Relaxed structures from a DFT study of interstitial Cu at the threading edge (a-type) dislocation in ZnO (P63mc)

They can include metastable forms and reference structures, such as a clean host or a free molecule. Learned potentials proposed many of the starting structures, and made any amorphous part.

The defect in the perfect supercell (CuO336Zn336), relaxed in r2SCAN:
673
Lattice="17.7938 -19.6126 0 21.0291 19.6126 0 0 0 10.4225" pbc="T T T"
Zn 17.813 -17.756 0.033
Zn 16.176 -14.92 0.033
Zn 19.453 -14.918 0.039
Zn 37.205 -0.982 0.039
Zn 35.568 1.856 0.033
Zn 33.928 4.694 0.039
O 17.803 -17.75 2.011
O 16.176 -14.931 2.011
O 19.424 -14.934 2.005
O 22.654 -14.94 1.973
O 11.318 -12.136 1.973
O 14.548 -12.13 1.974
O 17.803 -12.129 1.974
O 21.034 -12.135 1.973
O 24.269 -12.138 1.965
O 9.701 -9.336 1.965
O 12.936 -9.332 1.967
O 16.176 -9.334 1.969
O 19.416 -9.332 1.967
O 22.651 -9.335 1.964
O 25.884 -9.338 1.961
O 8.086 -6.536 1.962
O 11.321 -6.533 1.962
O 14.558 -6.533 1.963
O 17.794 -6.533 1.963
O 21.032 -6.533 1.962
O 24.266 -6.535 1.961
O 27.5 -6.538 1.961
O 30.733 -6.542 1.962
O 6.471 -3.737 1.964
O 9.705 -3.734 1.962
O 12.941 -3.733 1.961
O 16.176 -3.733 1.96
O 19.412 -3.733 1.96
O 22.647 -3.733 1.96
O 25.881 -3.735 1.961
O 29.115 -3.738 1.963
O 32.349 -3.744 1.967
O 1.621 -0.948 1.974
O 4.856 -0.935 1.969
O 8.09 -0.933 1.963
O 11.325 -0.933 1.961
O 14.559 -0.932 1.959
O 17.794 -0.932 1.959
O 21.028 -0.932 1.959
O 24.263 -0.933 1.96
O 27.496 -0.934 1.963
O 30.731 -0.936 1.969
O 33.965 -0.948 1.974
O 37.205 -0.95 2.005
O 3.249 1.872 1.974
O 6.478 1.87 1.967
O 9.71 1.869 1.962
O 12.943 1.869 1.959
O 16.177 1.869 1.958
O 19.41 1.869 1.958
O 22.644 1.868 1.959
O 25.877 1.869 1.962
O 29.109 1.868 1.967
O 32.337 1.871 1.974
O 35.577 1.862 2.011
O 8.094 4.672 1.964
O 11.327 4.67 1.96
O 14.56 4.67 1.959
O 17.793 4.669 1.958
O 21.027 4.669 1.959
O 24.26 4.67 1.96
O 27.493 4.671 1.964
O 30.727 4.671 1.973
O 33.956 4.678 2.005
O 9.708 7.472 1.961
O 12.942 7.47 1.96
O 16.176 7.47 1.959
O 19.41 7.47 1.959
O 22.644 7.47 1.96
O 25.878 7.471 1.962
O 29.112 7.473 1.965
O 11.324 10.272 1.96
O 14.558 10.27 1.96
O 17.793 10.27 1.961
O 21.028 10.27 1.961
O 24.263 10.27 1.961
O 27.497 10.272 1.962
O 16.175 13.069 1.964
O 19.41 13.069 1.965
O 22.646 13.069 1.964
O 25.881 13.071 1.963
O 17.791 15.869 1.973
O 21.03 15.869 1.973
O 24.266 15.87 1.967
Zn 14.546 -15.87 2.6
Zn 17.806 -15.869 2.6
Zn 21.05 -15.877 2.613
Zn 12.931 -13.055 2.613
Zn 19.421 -13.055 2.613
Zn 22.656 -13.069 2.596
Zn 16.176 -13.036 2.585
Zn 11.317 -10.263 2.595
Zn 14.554 -10.254 2.598
Zn 17.798 -10.253 2.598
Zn 21.035 -10.262 2.595
Zn 24.269 -10.269 2.591
Zn 27.501 -10.273 2.589
Zn 9.704 -7.467 2.591
Zn 12.939 -7.461 2.592
Zn 16.176 -7.46 2.592
Zn 19.414 -7.46 2.591
Zn 22.649 -7.465 2.59
Zn 25.882 -7.47 2.589
Zn 29.114 -7.475 2.589
Zn 4.859 -4.677 2.592
Zn 8.091 -4.669 2.59
Zn 11.324 -4.665 2.589
Zn 14.559 -4.663 2.589
Zn 17.794 -4.663 2.589
Zn 21.03 -4.664 2.588
Zn 24.263 -4.667 2.588
Zn 27.495 -4.672 2.589
Zn 30.727 -4.678 2.591
Zn 3.248 -1.881 2.598
Zn 6.478 -1.871 2.593
Zn 9.71 -1.867 2.589
Zn 12.943 -1.865 2.588
Zn 16.177 -1.864 2.587
Zn 19.411 -1.865 2.587
Zn 22.644 -1.866 2.588
Zn 25.877 -1.868 2.589
Zn 29.108 -1.873 2.592
Zn 32.338 -1.882 2.598
Zn 35.575 -1.887 2.613
Zn 1.65 0.915 2.585
Zn 4.871 0.929 2.598
Zn 8.098 0.933 2.592
Zn 11.329 0.935 2.588
Zn 14.561 0.935 2.587
Zn 17.794 0.935 2.586
Zn 21.026 0.935 2.587
Zn 24.258 0.934 2.588
Zn 27.488 0.932 2.591
Zn 30.715 0.928 2.598
Zn 33.936 0.914 2.585
Zn 37.205 0.92 2.6
Zn 6.483 3.737 2.595
Zn 9.713 3.736 2.59
Zn 12.944 3.736 2.587
Zn 16.177 3.736 2.586
Zn 19.41 3.735 2.586
Zn 22.642 3.735 2.587
Zn 25.874 3.736 2.59
Zn 29.104 3.736 2.595
Zn 32.33 3.734 2.613
Zn 8.094 6.54 2.591
Zn 11.326 6.537 2.588
Zn 14.559 6.536 2.587
Zn 17.793 6.536 2.587
Zn 21.027 6.536 2.587
Zn 24.26 6.537 2.588
Zn 27.493 6.539 2.591
Zn 30.726 6.542 2.596
Zn 12.94 9.337 2.588
Zn 16.175 9.335 2.588
Zn 19.41 9.335 2.588
Zn 22.645 9.336 2.588
Zn 25.88 9.338 2.589
Zn 29.113 9.342 2.592
Zn 14.555 12.135 2.59
Zn 17.792 12.134 2.591
Zn 21.029 12.134 2.591
Zn 24.266 12.135 2.59
Zn 27.5 12.139 2.59
Zn 16.17 14.931 2.594
Zn 19.411 14.931 2.596
Zn 22.651 14.932 2.595
Zn 21.04 17.726 2.613
O 14.551 -15.872 4.593
O 17.801 -15.872 4.593
O 21.038 -15.879 4.591
O 12.939 -13.065 4.591
O 19.414 -13.065 4.591
O 22.65 -13.072 4.574
O 16.176 -13.015 4.571
O 11.321 -10.266 4.573
O 14.555 -10.253 4.576
O 17.798 -10.253 4.576
O 21.032 -10.265 4.572
O 24.265 -10.271 4.569
O 27.499 -10.274 4.566
O 9.706 -7.468 4.568
O 12.939 -7.461 4.569
O 16.176 -7.46 4.57
O 19.413 -7.46 4.569
O 22.647 -7.466 4.567
O 25.88 -7.471 4.566
O 29.113 -7.475 4.566
O 4.86 -4.676 4.569
O 8.091 -4.67 4.568
O 11.324 -4.665 4.567
O 14.559 -4.664 4.567
O 17.794 -4.663 4.566
O 21.029 -4.664 4.566
O 24.262 -4.668 4.566
O 27.495 -4.672 4.567
O 30.727 -4.677 4.569
O 3.25 -1.881 4.576
O 6.479 -1.871 4.57
O 9.71 -1.867 4.567
O 12.943 -1.865 4.565
O 16.177 -1.864 4.565
O 19.411 -1.865 4.565
O 22.644 -1.866 4.565
O 25.877 -1.869 4.567
O 29.108 -1.873 4.57
O 32.337 -1.882 4.576
O 35.58 -1.875 4.591
O 1.669 0.905 4.571
O 4.872 0.929 4.576
O 8.098 0.933 4.569
O 11.328 0.934 4.566
O 14.56 0.935 4.564
O 17.793 0.935 4.564
O 21.026 0.935 4.564
O 24.258 0.934 4.566
O 27.489 0.932 4.569
O 30.715 0.928 4.576
O 33.918 0.904 4.571
O 37.205 0.925 4.593
O 6.478 3.736 4.572
O 9.71 3.736 4.567
O 12.943 3.736 4.565
O 16.177 3.736 4.564
O 19.41 3.736 4.564
O 22.643 3.736 4.565
O 25.876 3.735 4.567
O 29.109 3.735 4.573
O 32.343 3.733 4.591
O 8.09 6.538 4.569
O 11.324 6.537 4.566
O 14.559 6.537 4.564
O 17.793 6.537 4.564
O 21.027 6.537 4.565
O 24.262 6.537 4.566
O 27.496 6.537 4.569
O 30.731 6.539 4.574
O 12.94 9.337 4.565
O 16.175 9.337 4.565
O 19.41 9.337 4.566
O 22.646 9.337 4.566
O 25.881 9.338 4.567
O 29.116 9.34 4.569
O 14.555 12.137 4.567
O 17.792 12.137 4.568
O 21.029 12.137 4.569
O 24.266 12.137 4.568
O 27.502 12.139 4.568
O 16.171 14.936 4.572
O 19.411 14.937 4.574
O 22.65 14.936 4.573
O 21.035 17.738 4.591
Zn 17.87 -17.789 5.12
Zn 16.176 -14.854 5.12
Zn 35.511 1.824 5.12
Zn 19.432 -14.93 5.205
Zn 22.665 -14.936 5.203
Zn 11.308 -12.128 5.203
Zn 14.541 -12.106 5.213
Zn 17.812 -12.106 5.213
Zn 21.044 -12.127 5.203
Zn 24.273 -12.136 5.198
Zn 9.699 -9.333 5.197
Zn 12.931 -9.322 5.2
Zn 16.176 -9.322 5.201
Zn 19.421 -9.321 5.2
Zn 22.654 -9.331 5.197
Zn 25.885 -9.337 5.195
Zn 8.087 -6.536 5.196
Zn 11.32 -6.529 5.196
Zn 14.557 -6.527 5.196
Zn 17.796 -6.527 5.196
Zn 21.033 -6.528 5.195
Zn 24.266 -6.534 5.194
Zn 27.498 -6.539 5.194
Zn 30.73 -6.546 5.196
Zn 32.342 -3.753 5.2
Zn 6.475 -3.74 5.197
Zn 9.707 -3.733 5.195
Zn 12.942 -3.731 5.194
Zn 16.177 -3.73 5.194
Zn 19.412 -3.73 5.193
Zn 22.647 -3.732 5.194
Zn 25.879 -3.736 5.194
Zn 29.11 -3.741 5.196
Zn 1.637 -0.966 5.213
Zn 33.949 -0.967 5.213
Zn 37.205 -0.958 5.205
Zn 4.866 -0.941 5.201
Zn 8.096 -0.935 5.197
Zn 11.327 -0.932 5.194
Zn 14.56 -0.931 5.193
Zn 17.794 -0.931 5.192
Zn 21.027 -0.931 5.193
Zn 24.26 -0.933 5.194
Zn 27.491 -0.936 5.196
Zn 30.72 -0.942 5.201
Zn 3.273 1.867 5.213
Zn 6.49 1.869 5.2
Zn 9.716 1.869 5.195
Zn 12.946 1.869 5.193
Zn 16.177 1.869 5.192
Zn 19.41 1.869 5.192
Zn 22.642 1.869 5.193
Zn 25.871 1.868 5.195
Zn 29.097 1.868 5.2
Zn 32.313 1.866 5.213
Zn 8.099 4.673 5.197
Zn 11.329 4.67 5.194
Zn 14.561 4.67 5.192
Zn 17.793 4.669 5.192
Zn 21.026 4.669 5.192
Zn 24.258 4.67 5.194
Zn 27.488 4.671 5.197
Zn 30.716 4.676 5.203
Zn 33.949 4.682 5.205
Zn 9.71 7.472 5.195
Zn 12.943 7.47 5.193
Zn 16.176 7.469 5.192
Zn 19.41 7.469 5.193
Zn 22.643 7.469 5.193
Zn 25.877 7.471 5.195
Zn 29.108 7.475 5.199
Zn 11.323 10.27 5.194
Zn 14.557 10.268 5.194
Zn 17.792 10.267 5.194
Zn 21.028 10.267 5.194
Zn 24.263 10.269 5.195
Zn 27.496 10.272 5.196
Zn 16.173 13.064 5.197
Zn 19.41 13.064 5.198
Zn 22.648 13.064 5.197
Zn 25.884 13.068 5.196
Zn 17.789 15.857 5.203
Zn 21.032 15.857 5.203
Zn 24.272 15.86 5.2
Cu 16.175 -16.81 6.63
O 17.836 -17.769 7.21
O 16.176 -14.893 7.21
O 19.462 -14.913 7.188
O 22.67 -14.934 7.181
O 11.304 -12.125 7.181
O 14.548 -12.127 7.191
O 17.804 -12.126 7.191
O 21.048 -12.124 7.181
O 24.274 -12.135 7.176
O 9.697 -9.332 7.175
O 12.934 -9.33 7.178
O 16.176 -9.332 7.18
O 19.419 -9.329 7.178
O 22.655 -9.33 7.175
O 25.886 -9.336 7.173
O 8.085 -6.535 7.173
O 11.32 -6.532 7.174
O 14.558 -6.533 7.175
O 17.795 -6.533 7.174
O 21.032 -6.531 7.173
O 24.267 -6.533 7.172
O 27.5 -6.537 7.172
O 30.733 -6.543 7.173
O 6.471 -3.736 7.175
O 9.705 -3.733 7.173
O 12.941 -3.733 7.172
O 16.176 -3.733 7.172
O 19.412 -3.733 7.171
O 22.647 -3.733 7.171
O 25.882 -3.734 7.172
O 29.115 -3.738 7.174
O 32.348 -3.747 7.178
O 33.963 -0.95 7.191
O 37.205 -0.993 7.188
O 1.624 -0.949 7.191
O 4.857 -0.936 7.18
O 8.091 -0.933 7.175
O 11.325 -0.933 7.172
O 14.559 -0.932 7.171
O 17.794 -0.932 7.17
O 21.028 -0.932 7.17
O 24.262 -0.933 7.172
O 27.496 -0.934 7.174
O 30.73 -0.937 7.179
O 35.545 1.843 7.21
O 3.252 1.871 7.191
O 6.481 1.871 7.178
O 9.712 1.869 7.173
O 12.944 1.869 7.171
O 16.177 1.868 7.17
O 19.41 1.868 7.17
O 22.643 1.868 7.171
O 25.875 1.869 7.173
O 29.106 1.87 7.178
O 32.335 1.87 7.191
O 8.099 4.673 7.174
O 11.329 4.67 7.171
O 14.56 4.669 7.17
O 17.793 4.669 7.17
O 21.026 4.669 7.17
O 24.258 4.67 7.171
O 27.488 4.672 7.175
O 30.711 4.678 7.181
O 33.919 4.699 7.188
O 9.71 7.473 7.172
O 12.943 7.47 7.171
O 16.176 7.469 7.17
O 19.41 7.468 7.17
O 22.643 7.469 7.171
O 25.876 7.471 7.173
O 29.107 7.475 7.176
O 11.324 10.272 7.172
O 14.558 10.268 7.171
O 17.793 10.267 7.172
O 21.027 10.267 7.172
O 24.262 10.269 7.172
O 27.495 10.273 7.173
O 16.173 13.063 7.174
O 19.41 13.063 7.176
O 22.648 13.063 7.175
O 25.881 13.071 7.174
O 17.789 15.852 7.181
O 21.032 15.852 7.181
O 24.267 15.867 7.178
Zn 21.078 -15.875 7.818
Zn 22.663 -13.065 7.81
Zn 12.916 -13.033 7.818
Zn 16.176 -13.005 7.834
Zn 19.437 -13.033 7.818
Zn 11.312 -10.254 7.808
Zn 21.04 -10.253 7.808
Zn 24.271 -10.267 7.803
Zn 27.502 -10.273 7.8
Zn 14.552 -10.245 7.811
Zn 17.8 -10.245 7.811
Zn 9.703 -7.463 7.803
Zn 12.938 -7.458 7.804
Zn 16.177 -7.458 7.804
Zn 19.415 -7.457 7.803
Zn 22.651 -7.462 7.802
Zn 25.883 -7.469 7.8
Zn 29.114 -7.475 7.8
Zn 4.86 -4.678 7.804
Zn 8.091 -4.668 7.802
Zn 11.324 -4.664 7.801
Zn 14.559 -4.663 7.8
Zn 17.794 -4.662 7.8
Zn 21.03 -4.663 7.8
Zn 24.263 -4.666 7.8
Zn 27.495 -4.672 7.801
Zn 30.726 -4.68 7.803
Zn 3.254 -1.886 7.811
Zn 6.48 -1.872 7.804
Zn 9.711 -1.867 7.801
Zn 12.943 -1.865 7.799
Zn 16.177 -1.864 7.799
Zn 19.411 -1.864 7.798
Zn 22.644 -1.865 7.799
Zn 25.876 -1.868 7.801
Zn 29.106 -1.873 7.804
Zn 32.332 -1.887 7.811
Zn 35.564 -1.911 7.818
Zn 1.677 0.9 7.834
Zn 4.879 0.927 7.811
Zn 8.101 0.933 7.804
Zn 11.33 0.934 7.8
Zn 14.561 0.935 7.798
Zn 17.794 0.935 7.798
Zn 21.026 0.935 7.798
Zn 24.257 0.934 7.8
Zn 27.486 0.931 7.803
Zn 30.708 0.926 7.811
Zn 33.91 0.899 7.834
Zn 6.492 3.737 7.808
Zn 9.716 3.736 7.801
Zn 12.945 3.735 7.799
Zn 16.177 3.735 7.798
Zn 19.409 3.735 7.798
Zn 22.641 3.735 7.799
Zn 25.871 3.735 7.802
Zn 29.094 3.736 7.808
Zn 32.303 3.737 7.818
Zn 8.097 6.541 7.802
Zn 11.327 6.537 7.8
Zn 14.56 6.536 7.798
Zn 17.793 6.535 7.798
Zn 21.026 6.535 7.798
Zn 24.259 6.536 7.8
Zn 27.49 6.539 7.803
Zn 30.718 6.546 7.81
Zn 12.94 9.336 7.799
Zn 16.175 9.334 7.799
Zn 19.41 9.334 7.8
Zn 22.645 9.335 7.8
Zn 25.879 9.337 7.801
Zn 29.111 9.344 7.803
Zn 14.553 12.132 7.801
Zn 17.791 12.13 7.802
Zn 21.029 12.131 7.802
Zn 24.267 12.133 7.802
Zn 27.5 12.14 7.802
Zn 16.165 14.923 7.807
Zn 19.411 14.923 7.81
Zn 22.656 14.923 7.808
Zn 21.052 17.702 7.818
Zn 14.413 -15.793 7.941
Zn 17.939 -15.793 7.941
Zn 37.205 0.767 7.941
O 21.034 -15.874 9.795
O 12.937 -13.072 9.795
O 16.176 -13.068 9.805
O 19.415 -13.071 9.795
O 22.648 -13.073 9.788
O 11.322 -10.268 9.785
O 14.557 -10.265 9.787
O 17.795 -10.265 9.787
O 21.03 -10.267 9.785
O 24.265 -10.271 9.78
O 27.499 -10.274 9.778
O 9.706 -7.468 9.78
O 12.941 -7.465 9.781
O 16.176 -7.466 9.782
O 19.412 -7.465 9.781
O 22.647 -7.467 9.779
O 25.881 -7.471 9.778
O 29.114 -7.474 9.778
O 4.857 -4.673 9.782
O 8.09 -4.669 9.779
O 11.324 -4.666 9.778
O 14.559 -4.665 9.778
O 17.794 -4.665 9.778
O 21.029 -4.665 9.777
O 24.263 -4.668 9.777
O 27.496 -4.671 9.778
O 30.73 -4.674 9.781
O 3.241 -1.872 9.787
O 6.474 -1.869 9.782
O 9.708 -1.867 9.778
O 12.943 -1.866 9.777
O 16.177 -1.865 9.776
O 19.411 -1.865 9.776
O 22.645 -1.866 9.777
O 25.878 -1.868 9.778
O 29.112 -1.87 9.782
O 32.346 -1.873 9.787
O 35.586 -1.874 9.795
O 1.623 0.931 9.805
O 4.86 0.932 9.787
O 8.093 0.933 9.781
O 11.327 0.934 9.777
O 14.56 0.935 9.776
O 17.793 0.935 9.775
O 21.027 0.935 9.776
O 24.26 0.934 9.777
O 27.493 0.932 9.781
O 30.727 0.931 9.787
O 33.964 0.93 9.805
O 6.476 3.735 9.785
O 9.709 3.736 9.779
O 12.943 3.736 9.776
O 16.176 3.736 9.775
O 19.41 3.736 9.776
O 22.644 3.735 9.777
O 25.877 3.735 9.779
O 29.111 3.734 9.785
O 32.347 3.737 9.795
O 8.089 6.538 9.78
O 11.324 6.537 9.777
O 14.558 6.537 9.776
O 17.793 6.537 9.776
O 21.027 6.537 9.776
O 24.262 6.537 9.778
O 27.497 6.537 9.781
O 30.733 6.538 9.788
O 12.94 9.338 9.777
O 16.175 9.338 9.777
O 19.41 9.338 9.777
O 22.646 9.338 9.778
O 25.882 9.338 9.779
O 29.117 9.34 9.781
O 14.555 12.138 9.779
O 17.792 12.138 9.78
O 21.029 12.138 9.78
O 24.266 12.138 9.78
O 27.501 12.14 9.779
O 16.172 14.938 9.785
O 19.411 14.94 9.787
O 22.65 14.938 9.785
O 21.029 17.739 9.795
O 14.547 -15.87 9.863
O 17.805 -15.87 9.863
O 37.205 0.92 9.863
Zn 22.663 -14.938 10.418
Zn 11.311 -12.129 10.418
Zn 14.548 -12.124 10.421
Zn 17.804 -12.123 10.421
Zn 21.041 -12.128 10.418
Zn 24.272 -12.136 10.41
Zn 9.7 -9.333 10.41
Zn 12.936 -9.328 10.413
Zn 16.176 -9.327 10.414
Zn 19.416 -9.327 10.412
Zn 22.652 -9.331 10.409
Zn 25.884 -9.337 10.406
Zn 8.087 -6.536 10.407
Zn 11.322 -6.531 10.408
Zn 14.558 -6.53 10.408
Zn 17.795 -6.529 10.408
Zn 21.031 -6.53 10.407
Zn 24.266 -6.534 10.406
Zn 27.498 -6.538 10.406
Zn 30.731 -6.543 10.407
Zn 6.474 -3.738 10.409
Zn 9.707 -3.734 10.407
Zn 12.942 -3.732 10.406
Zn 16.177 -3.731 10.405
Zn 19.412 -3.731 10.405
Zn 22.646 -3.732 10.405
Zn 25.879 -3.735 10.406
Zn 29.112 -3.739 10.408
Zn 32.345 -3.746 10.412
Zn 1.626 -0.951 10.421
Zn 33.96 -0.952 10.421
Zn 4.861 -0.938 10.414
Zn 8.094 -0.935 10.408
Zn 11.327 -0.932 10.405
Zn 14.56 -0.931 10.404
Zn 17.794 -0.931 10.404
Zn 21.027 -0.932 10.404
Zn 24.261 -0.933 10.405
Zn 27.493 -0.936 10.408
Zn 30.725 -0.939 10.414
Zn 3.255 1.869 10.421
Zn 6.482 1.868 10.413
Zn 9.713 1.868 10.407
Zn 12.944 1.869 10.404
Zn 16.177 1.869 10.403
Zn 19.41 1.869 10.403
Zn 22.642 1.868 10.404
Zn 25.874 1.868 10.407
Zn 29.104 1.867 10.413
Zn 32.332 1.868 10.421
Zn 8.097 4.672 10.409
Zn 11.328 4.67 10.405
Zn 14.56 4.67 10.404
Zn 17.793 4.669 10.403
Zn 21.026 4.669 10.404
Zn 24.259 4.67 10.406
Zn 27.489 4.671 10.409
Zn 30.718 4.674 10.418
Zn 9.71 7.472 10.406
Zn 12.942 7.47 10.404
Zn 16.176 7.469 10.404
Zn 19.41 7.469 10.404
Zn 22.644 7.469 10.405
Zn 25.877 7.471 10.407
Zn 29.109 7.475 10.41
Zn 11.323 10.271 10.405
Zn 14.557 10.268 10.405
Zn 17.792 10.268 10.406
Zn 21.028 10.268 10.406
Zn 24.263 10.269 10.406
Zn 27.497 10.273 10.407
Zn 16.173 13.065 10.409
Zn 19.41 13.065 10.41
Zn 22.648 13.066 10.409
Zn 25.883 13.07 10.408
Zn 17.789 15.859 10.418
Zn 21.032 15.86 10.418
Zn 24.27 15.867 10.413
